Computed values

| Crystal | Space group | Method | Calculated band gap [eV] |
|---|---|---|---|
| Pb3HgTe4 | R3m | DFT-PBEsol | 0.36 |